First-principles data

Task: estimate the rev-vdW-DF2 result for Ti(CH3C(CH3)O) adsorbed on Si-terminated C54-TiSi2(111).
Answer: C-O bond length within the adsorbate 1.38 Å

Q: What does rev-vdW-DF2 give for MoCpN(CO) adsorbed on Mo(110)?
A: The C-O bond length within the adsorbate is 1.35 Å and the Mo-N bond length within the adsorbate is 2.09 Å.